First-principles data

Q: What does r2SCAN give for hexagonal ZnCu7Ni4 (P63)?
A: The bulk modulus K is 178 GPa.

Task: estimate the r²SCAN+rVV10 result for orthorhombic InAgBaSe3 (Cmcm).
Answer: bulk modulus K 49 GPa

Q: What does r²SCAN+rVV10 give for monoclinic W2Te2SeS (P21)?
A: The bulk modulus K is 46 GPa.

Q: What does r²SCAN+rVV10 give for monoclinic Sc4GeTe4 (C2/m)?
A: The bulk modulus K is 51 GPa.

Task: estimate the r²SCAN+U result for monoclinic Al2Ni9O12 (C2/m).
Answer: bulk modulus K 198 GPa

Q: What does r²SCAN+rVV10 give for cubic GaInRh2 (Fm-3m)?
A: The bulk modulus K is 196 GPa.

Task: estimate the r2SCAN result for Mn6Fe4Ge5Si (Amm2).
Answer: bulk modulus K 117 GPa

Q: What does r2SCAN give for trigonal Al3OsCo2 (P-3m1)?
A: The bulk modulus K is 206 GPa.

Q: What does r2SCAN give for cubic Fe11Si5 (Pm-3m)?
A: The bulk modulus K is 230 GPa.

Task: estimate the r2SCAN result for orthorhombic Al3Co4Y4Lu (Pmc21).
Answer: bulk modulus K 71 GPa

Q: What does r2SCAN give for monoclinic Pd4LaBa3 (P21/m)?
A: The bulk modulus K is 36 GPa.

Task: estimate the r2SCAN result for orthorhombic Al3AgSc (Cmmm).
Answer: bulk modulus K 90 GPa

Task: estimate the r2SCAN result for cubic ZrBaO3 (Pm-3m).
Answer: bulk modulus K 163 GPa

Q: What does r2SCAN give for rhombohedral Al15AgO24 (R3)?
A: The bulk modulus K is 247 GPa.

Task: estimate the r2SCAN result for trigonal Cd2ZrSc2B4 (P-3m1).
Answer: bulk modulus K 117 GPa

Q: What does r²SCAN+rVV10 give for tetragonal InLaSb (P4/nmm)?
A: The bulk modulus K is 52 GPa.